HSE06@PBE predicts that MgCdZn₂O₄ (#6) has a calculated Eg (direct) of 2.309 eV.

PBE predicts that Ta2TiNbO8 (Imm2) (remark: doubtful) has a maximum local spin moment of 0.606 μ_B.

GFN1-xTB (tight binding) gives SbB5P6 (P-62m) (at 2 GPa) a mean atomic volume of 15.9 Å³ per atom.

HSE06 predicts that rutile SnO₂ has a calculated Eg (direct) of 2.713 eV. Measurements on it find a band gap of 3.6 eV (n-type).

SCAN gives NbNiSi₄ (#22) a calculated band-gap energy of 0.00 eV.

MACE-MPA-0 (machine-learned potential) gives NbWMoSi₆ (#44) (remark: without LO-TO splitting) a highest phonon wavenumber at q = 0 (without LO–TO splitting) of 395 cm-1.

LDA gives CrN (I4/mmm) (-4.5% biaxial strain in the (001) plane) a D(E) averaged from about 0.4 eV below to about 0.4 eV above EF of 0.769 states/eV per atom and a maximum local spin moment of 2.011 μ_B. Experimentally, unstrained CrN (phase not stated) has an ordered moment of 2.36 μB (for Cr, 4.2 K, low-temperature distorted phase, neutron diffraction).

r²SCAN predicts that CdZn₇S₈ (#156) (+3.6% shear strain between [0001] and [1-100]) has a calculated Eg (direct) of 2.146 eV.

LDA predicts that TaAs₂ (#139) has a D(E) averaged from about 0.2 eV below to about 0.2 eV above EF of 0.432 states/eV per atom.

PBE predicts that ZrMoC₂ (#166) has a D(E) averaged from about 0.2 eV below to about 0.2 eV above EF of 0.330 states/eV per atom and an average vF of 4.860 10⁵ m/s.

PBE predicts that Ni₃Fe (#139) (+0.75% uniaxial strain along [110]) has an avg. transverse strain εT of -0.208 %.

MACE-MPA-0 (machine-learned potential) predicts that Co₃LaB (#221) has a Hill shear modulus of 41.92 GPa, an E_Hill of 114.7 GPa, a single-crystal elastic constant C11 of 252.7 GPa, a single-crystal elastic constant C12 of 90.60 GPa, a single-crystal elastic constant C44 of 26.06 GPa and a Poisson's ratio (Voigt–Reuss–Hill average) of 0.368.

PBEsol gives Cu₂CdSiSe₄ (#82) (+1% uniaxial strain along [001]) a conduction-band effective mass of 0.06 m0.

PBEsol gives CuZr2 (C2/m) (-3.6% biaxial strain in the (010) plane, other dimensions held) an average nearest-neighbor distance of 2.573 angstrom, a d_min(Cu–first shell) of 2.426 angstrom and a maximum distance from Cu to its first-shell neighbors of 3.205 angstrom.

PBE+U gives RbHg₃CoF₉ (#188) a maximum local spin moment of 2.780 μ_B.

r²SCAN gives Zr₃TiO₆Se₂ (#6) (remark: doubtful) a hole effective mass (harmonic mean over directions) of 0.612 m0.

MACE-MPA-0 (machine-learned potential) gives C3Si2 (R3m) (-3% biaxial strain in the (11-20) plane) a mean atomic volume of 9.4 Å³ per atom.

PBE+D3(BJ) gives rhombohedral Bi₂Se₃ (#166) (+2% biaxial strain in the (0001) plane) a strain energy of 5.547 meV/atom and a mean biaxial stress (tension positive) of 1.557 GPa.

PBE gives TaOS (Pmn21) a ΔHf of -1.66 eV per atom.

PBEsol gives CdHg₂Te₃ (#5) (-0.75% uniaxial strain along [100]) a maximum distance from Cd to its first-shell neighbors of 2.909 angstrom and an avg. transverse strain εT of 0.208 %.

MACE-MPA-0 (machine-learned potential) predicts that CoAgSi₂As₂ (#160) has a mean atomic volume of 17.1 Å³ per atom.

LDA predicts that GeSi₂ (#156) has a calculated band-gap energy of 0.42 eV.

PBE predicts that Sc2BiFeO6 (Cm) (-2% biaxial strain in the (001) plane) has a magnetization M of 0.50 μ_B/atom.

PBE predicts that TiNbAl₆ (#65) (-1.5% uniaxial strain along [100]) has a lowest zone-centre optic mode frequency (negative when imaginary) of 155.9 cm-1.